HSE06 gives Ge substituting for In in Hf3Zr3In (P63/m) (1 in 4) a density of states within about 0.4 eV of the Fermi energy of 0.648 states/eV per atom.

MS-PBEl gives Hf substituting for Ti in MgScTiS4 (Imma) (1 in 4) a density of states within about 0.4 eV of the Fermi energy of 0.194 states/eV per atom, an electron spin polarization in an energy window around EF of 75.05 %, a total spin moment ms of the cell of 3.992 μB and a maximum site-projected spin moment of 1.042 μB.

r²SCAN predicts that carbon incorporated on the boron sublattice (C_B) in tetragonal MgRh2PtB (P4/mmm) (1 of 8 replaced) has a density of states within about 0.4 eV of the Fermi energy of 0.571 states/eV per atom.

HSE06 predicts that Sn2Si5C (Pm) has a density of states within about 0.4 eV of the Fermi energy of 0.056 states/eV per atom.

v2-sregTM predicts that B2 CoGa (Pm-3m) has a density of states within about 0.4 eV of the Fermi energy of 0.606 states/eV per atom.

r²SCAN predicts that Y4Ag (I4/m) has a density of states within about 0.4 eV of the Fermi energy of 1.248 states/eV per atom.

PBEsol gives Zn substituting for Ga in Mn2IrGa (P4/mmm) (1 in 8) (remark: not the ground state; doubtful: the average over energy may be far from the value at the Fermi level itself, and can even change the other way) a density of states within about 0.4 eV of the Fermi energy of 0.887 states/eV per atom and an electron spin polarization in an energy window around EF of 7.68 %.

PBEsol predicts that a neutral platinum self-interstitial (Pt_i) in trigonal Pt2AgTe3 (P-3m1) (36-site supercell) (remark: doubtful: the average over energy may be far from the value at the Fermi level itself, and can even change the other way) has a density of states within about 0.4 eV of the Fermi energy of 0.322 states/eV per atom.

HSE06 predicts that zirconium incorporated on the vanadium sublattice (Zr_V) (next to 3 Ge and 7 Si) in orthorhombic V2Mo2Ge3Si5 (Amm2) (1 of 6 replaced) has a density of states within about 0.4 eV of the Fermi energy of 0.265 states/eV per atom.

r²SCAN+SOC predicts that a neutral zinc self-interstitial (Zn_i) in tetragonal Zn3GeSb4 (I-42m) (32-site supercell) has a density of states within about 0.4 eV of the Fermi energy of 0.360 states/eV per atom.

SCAN+rVV10 gives a neutral antimony-on-gallium antisite (Sb_Ga) (site 6 of 6) in triclinic Ga3AlN2Sb2 (P1) (32-site supercell) a density of states within about 0.4 eV of the Fermi energy of 0.207 states/eV per atom.

HSEsol gives tantalum incorporated on the yttrium sublattice (Ta_Y) (next to 10 Ga and 3 Ni) in orthorhombic Y2RuNiGa4 (Amm2) (1 of 8 replaced) a density of states within about 0.4 eV of the Fermi energy of 0.447 states/eV per atom.

r²SCAN gives orthorhombic Ca2LaCu4Si4 (Immm) a density of states within about 0.4 eV of the Fermi energy of 0.413 states/eV per atom.

HSE06 gives a neutral vacant palladium site (Va_Pd) (next to 8 Pd and 4 Te) in tetragonal TaPd6Te (P4/mmm) (32-site supercell) a density of states within about 0.4 eV of the Fermi energy of 0.349 states/eV per atom.

r²SCAN-L predicts that tetragonal Zr4GaSb (P4/mcc) has a density of states within about 0.4 eV of the Fermi energy of 0.706 states/eV per atom.

r²SCAN predicts that trigonal Sc2Pt3Sn (P-3m1) has a density of states within about 0.4 eV of the Fermi energy of 0.466 states/eV per atom.